Simulation summary

An O atom (bonded to 1 In, 1 Ga and 2 Zn; 3.68 Å from the defect) at an O vacancy holding one H (charge +1; as H on metal; the missing O was bonded to 2 In and 1 Zn; nearest metals In at 2.1 Å, In at 2.1 Å, Zn at 2.3 Å, Ga at 2.9 Å and Zn at 3.1 Å) in a-InGaZnO4 was studied in HSE06 on r2SCAN geometries (remark: such values missed their lab check; a learned potential made the glass; the structure isn't a minimum in HSE06), where its quadrupole coupling C_Q of ¹⁷O equals -3.22 MHz.
An O atom (bonded to 3 Ga at 1.85 to 2.05 Å) in amorphous In-Ga-Zn oxide (In:Ga:Zn = 1:3:2) (defect-free, quenched sample 2) was studied in HSE06 on r2SCAN geometries (remark: such values missed their lab check; a learned potential made the glass), where its quadrupole coupling C_Q of ¹⁷O equals 3.83 MHz.
An O atom (bonded to 3 Ga at 1.85 to 1.94 Å) (the higher in coupling of 2 such) in a-Ga2O3 (quenched, defect-free, sample ID 1) was studied in r2SCAN with semicore states (remark: such values missed their lab check; a learned potential made the glass), where its quadrupole coupling C_Q of ¹⁷O equals 4.63 MHz.
An O atom (bonded to 2 In and 1 Zn at 1.98 to 2.09 Å) in amorphous multicomponent oxide with In, Ga and Zn cations in a mole ratio of 4:1:1 (quenched, defect-free, sample ID 1) was studied in HSE06 on r2SCAN geometries (remark: such values missed their lab check; a learned potential made the glass), where its quadrupole coupling C_Q of ¹⁷O equals 6.41 MHz.
Within HSE06 on r2SCAN geometries, an O atom (bonded to 3 In and 1 Ga; 2.60 Å from the defect) at an O vacancy holding one H (charge +1; as H on metal; the missing O was bonded to 3 In and 1 Ga; nearest metals In at 2.1 Å, Ga at 2.1 Å, In at 2.4 Å, In at 2.6 Å and In at 3.3 Å) in amorphous oxide of In and Ga in the atomic ratio 2:1 (remark: such values missed their lab check; a learned potential made the glass) is found to have a quadrupole coupling C_Q of ¹⁷O of -2.99 MHz.
Within LAK on r2SCAN geometries, an O atom (bonded to 1 In, 1 Ga and 2 Zn at 1.95 to 2.15 Å) in amorphous multicomponent oxide with In, Ga and Zn cations in a mole ratio of 1:2:1 (quenched, defect-free, sample ID 3) (remark: such values missed their lab check; a learned potential made the glass) is found to have a quadrupole coupling C_Q of ¹⁷O of 2.10 MHz.
An O atom (bonded to 1 Ga and 3 Zn at 1.88 to 2.09 Å) in amorphous multicomponent oxide with In, Ga and Zn cations in a mole ratio of 2:1:1 (quenched, defect-free, sample ID 3) was studied in r2SCAN with semicore states (remark: such values missed their lab check; a learned potential made the glass), where its quadrupole coupling C_Q of ¹⁷O equals 3.71 MHz.
An O atom (bonded to 2 Ga and 1 Zn; 3.41 Å from the defect) at an O vacancy holding one H (charge +1; as H on metal; the missing O was bonded to 2 Ga and 2 Zn; nearest metals Zn at 1.6 Å, Zn at 1.9 Å, Ga at 3.1 Å, Zn at 3.1 Å and Ga at 3.2 Å) in amorphous oxide of Ga and Zn in the atomic ratio 1:1 was studied in LAK on r2SCAN geometries (remark: such values missed their lab check; a learned potential made the glass; includes a lasting rearrangement of the glass), where its quadrupole coupling C_Q of ¹⁷O equals 4.75 MHz.
An O atom (bonded to 4 In; 2.63 Å from the defect) at an O vacancy holding one H (charge +1; as H on metal; the missing O was bonded to 3 In; nearest metals In at 2.1 Å, In at 2.1 Å, In at 2.1 Å, Ga at 3.5 Å and In at 3.8 Å) in amorphous multicomponent oxide with In, Ga and Zn cations in a mole ratio of 3:1:1 was studied in r2SCAN (remark: such values missed their lab check; a learned potential made the glass), where its quadrupole coupling C_Q of ¹⁷O equals -3.31 MHz and its field-gradient asymmetry η equals 0.17.
An O atom (bonded to 2 In, 1 Ga and 1 Zn; 3.04 Å from the defect) at interstitial H (charge -1; as a hydroxyl; nearest metals Zn at 2.4 Å, In at 2.5 Å, Zn at 2.7 Å, Zn at 2.7 Å and In at 2.9 Å) in amorphous multicomponent oxide with In, Ga and Zn cations in a mole ratio of 2:1:2 was studied in HSE06 on r2SCAN geometries (remark: such values missed their lab check; a learned potential made the glass; metals trap two of the electrons, and in HSE06 such forms are almost never as stable as charge +1; includes a lasting rearrangement of the glass), where its quadrupole coupling C_Q of ¹⁷O equals -1.86 MHz.
Within HSE06 on r2SCAN geometries, an O atom (bonded to 3 In; 3.83 Å from the defect) (the lower in coupling of 2 such) at an O vacancy (charge +2; the missing O was bonded to 3 In; nearest metals In at 2.4 Å, In at 2.6 Å, In at 2.8 Å, In at 3.8 Å and In at 3.9 Å) in a-In2O3 (remark: such values missed their lab check; a learned potential made the glass) is found to have a quadrupole coupling C_Q of ¹⁷O of 3.46 MHz.
An O atom (bonded to 1 In and 3 Zn; to 1 In and 2 Zn without the defect; 3.29 Å from the defect) at interstitial H (charge -1; as H on metal; nearest metals In at 1.9 Å, In at 1.9 Å, In at 2.8 Å, Zn at 3.0 Å and Zn at 3.2 Å) in amorphous multicomponent oxide with In, Ga and Zn cations in a mole ratio of 5:1:6 was studied in HSE06 on r2SCAN geometries (remark: such values missed their lab check; a learned potential made the glass; usually not the lowest form at this charge), where its quadrupole coupling C_Q of ¹⁷O equals 4.64 MHz.